{"compound": "GaCuCs2Cl6", "space_group": "#225", "method": "SCAN", "remark": "doubtful", "density of states within about 0.2 eV of the Fermi level [states/eV per atom]": 0.070}
{"compound": "WC-type NbN", "system": "under biaxial strain of -1.2% in the (10-10) plane", "method": "PBE", "density of states within about 0.2 eV of the Fermi level [states/eV per atom]": 0.120}
{"compound": "WNbS2Se2", "space_group": "#6", "system": "under uniaxial strain of -0.75% in the [010] direction", "method": "PBE+D3(BJ)", "density of states within about 0.4 eV of the Fermi level [states/eV per atom]": 0.381, "energy relative to the unstrained cell [meV/atom]": 0.704, "uniaxial stress, positive in tension [GPa]": -1.361}
{"compound": "Sn3GeO8", "space_group": "C2/m", "system": "+2% biaxial strain in the (001) plane", "method": "PBEsol", "longest distance from Ge to its first shell of neighbours [Å]": 1.943, "strain normal to the (001) plane [%]": -2.450}
{"compound": "SnPtTe4", "system": "sheet", "method": "PBE", "electron affinity [eV]": 4.8}
{"compound": "Hf2WNbO8", "space_group": "#6", "method": "PBEsol", "formation energy [eV per atom]": -2.8}
{"compound": "ScInGa2O6", "space_group": "R3", "system": "-0.75% biaxial strain in the (0001) plane", "method": "PBEsol", "lattice constant a [Å]": 5.147, "lattice constant c [Å]": 14.10, "density [g/cm³]": 6.087, "mean distance to the nearest neighbour [Å]": 1.969, "shortest distance from Sc to its first shell of neighbours [Å]": 2.035, "longest distance from Sc to its first shell of neighbours [Å]": 2.187}
{"compound": "WTeSe", "system": "2D slab", "method": "LDA", "lowest optical phonon at the zone centre (negative if imaginary) [cm⁻¹]": 142.1}
{"compound": "AlGa2BP4", "space_group": "#6", "method": "PBE", "volume [Å³ per atom]": 18}
{"compound": "Sn3GeO4", "space_group": "#8", "method": "r2SCAN", "electron effective mass [electron masses]": 0.34}
{"compound": "GaMnNi2", "space_group": "#139", "system": "under uniaxial strain of +3% in the [100] direction", "method": "PBEsol", "lattice constant c [Å]": 6.490, "density [g/cm³]": 8.594, "mean distance to the nearest neighbour [Å]": 2.477, "shortest distance from Ni to its first shell of neighbours [Å]": 2.475, "longest distance from Ni to its first shell of neighbours [Å]": 2.685, "mean transverse strain [%]": -1.039, "experiment": "unstrained GaMnNi2 (L2_1, Fm-3m): density = 8.14 g/cm³ (powder, X-ray density from cell with a = 5.823 A, X-ray diffraction); unstrained GaMnNi2 (non-modulated tetragonal martensite, I4/mmm): a = 3.852, c = 6.58 Å"}
{"compound": "rhombohedral Sb", "space_group": "#166", "system": "under biaxial strain of -1% in the (10-10) plane", "method": "r2SCAN", "remark": "doubtful", "density of states within about 0.2 eV of the Fermi level [states/eV per atom]": 0.056}
{"compound": "SnSi4C5", "space_group": "R3m", "system": "+3% uniaxial strain along [11-20]", "method": "LDA", "calculated smallest direct gap [eV]": 2.736}
{"compound": "Bi2Te2S", "space_group": "#166", "system": "under biaxial strain of +3.6% in the (0001) plane", "method": "r²SCAN+rVV10", "lowest optical phonon at the zone centre (negative if imaginary) [cm⁻¹]": 34.60}
{"compound": "delafossite CrPdO2", "method": "PBE", "remark": "not the ground state", "volume [Å³ per atom]": 12}
{"compound": "CuLaOS", "space_group": "#129", "system": "under biaxial strain of +1.5% in the (110) plane", "method": "PW91", "remark": "doubtful", "electron effective mass [electron masses]": 0.60}
{"compound": "Y5Si3C", "space_group": "#193", "system": "under uniaxial strain of +3.6% in the [1-100] direction", "method": "PBE", "remark": "doubtful: the average over energy may be far from the value at the Fermi level itself, and can even change the other way", "density of states within about 0.4 eV of the Fermi level [states/eV per atom]": 0.578}
{"compound": "Sn2Cu3Ni3", "space_group": "#166", "system": "external pressure of 10 GPa", "method": "PBEsol", "density of states within about 0.2 eV of the Fermi level [states/eV per atom]": 0.439}
{"compound": "hexagonal close-packed Ru", "system": "under biaxial strain of +1.5% in the (10-10) plane", "method": "r2SCAN", "lattice constant c [Å]": 4.328, "density [g/cm³]": 12.13, "mean distance to the nearest neighbour [Å]": 2.666, "shortest distance from Ru to its first shell of neighbours [Å]": 2.666, "longest distance from Ru to its first shell of neighbours [Å]": 2.749, "strain normal to the (10-10) plane [%]": -0.899, "experiment": "unstrained Ru (hcp, P63/mmc): a = 2.71, c = 4.28 Å (298 K); unstrained Ru (hexagonal close packed, P63/mmc): density = 12.2 g/cm³"}
{"compound": "MgSnO2", "space_group": "Imma", "system": "+0.5% uniaxial strain along [010]", "method": "HSE06@PBE", "calculated band gap [eV]": 2.4}
{"compound": "As2Se3", "space_group": "#12", "system": "under uniaxial strain of +1% in the [001] direction", "method": "PBE+D3(BJ)", "energy relative to the unstrained cell [meV/atom]": 0.322, "uniaxial stress, positive in tension [GPa]": 0.483}
{"compound": "BaK2Si4", "space_group": "#46", "system": "under biaxial strain of -0.75% in the (001) plane", "method": "PBE", "volume [Å³ per atom]": 31}
{"compound": "RhPtCu2", "space_group": "P4/mmm", "method": "PBEsol", "density [g/cm³]": 13.69, "mean distance to the nearest neighbour [Å]": 2.551, "lattice constant a [Å]": 2.996, "lattice constant c [Å]": 5.743, "mean distance from the Cu site to its 14 nearest neighbours [Å]": 2.729}
{"compound": "ZrTaNbN3", "space_group": "C2/m", "method": "PBE", "formation energy [eV per atom]": -1.2}